DFT results

With DFT (LDA), we obtain for the (11-20) facet of WC-type ZrSe (10.6-Å-thick slab) a workfunction of 3.78 eV.